BeMnO2 (Pna21) (double counting: following, bands: pbesol, kelvin: 600) was studied in PBEsol+DMFT at 600 K with no U on the anions, paramagnetic, where its band gap of the paramagnetic state from DMFT equals 2.4 eV, its maximum single-axis long-lived local moment of the paramagnetic phase from DMFT equals 4.75 μB and its highest DMFT-calculated instantaneous local moment along the quantization axis equals 4.77 μB.